compound	space group	case	method	relative coherence contribution to the lattice thermal conductivity at 300 K (BTE, machine-learned potential, mass of one element modified) [%]	proportion of heat-carrying phonon scattering due to 4-phonon interactions at 300 K (Peierls-Boltzmann equation, machine-learning force field, one element assigned a different mass) [%]	mean free path above which phonons carry half of the heat at 300 K (Boltzmann transport equation, machine-learned potential, altered mass for one element) [nm]	phonon BTE thermal conductivity in the a direction at 300 K from an ML potential with a modified mass for one atomic species [W/(m·K)]	MLIP-based phonon thermal conductivity in the b direction at 300 K from Boltzmann transport theory with one element's mass artificially altered [W/(m·K)]	lattice thermal conductivity along the c axis at 300 K (BTE, machine-learning potential) with the atomic mass of one element changed [W/(m·K)]
cubic Sc₂Sr₃Ge₃O₁₂	Ia3̄d, cubic	temperature: 300, mass of: Sr, mass: 40.1	Boltzmann equation in PET-MAD, on a structure that the potential relaxed and DFT didn't, with Sr's mass set to 40.1	13.63	3.2	76.2	7.80	7.80	7.80
ZnGa2Te4	I-4	temperature: 300, mass of: Zn, mass: 200.6	Boltzmann equation in PET-MAD, on a structure that the potential relaxed and DFT didn't, with Zn's mass set to 200.6	0.75	7.9	107.7	4.42	4.42	4.20
tetragonal SnCo₂Zr₂Te	P4̄m2, tetragonal	temperature: 300, mass of: Co, mass: 192.2	Boltzmann equation in PET-MAD, on a structure that the potential relaxed and DFT didn't, with Co's mass set to 192.2	1.09	5.2	24.3	13.09	13.09	13.55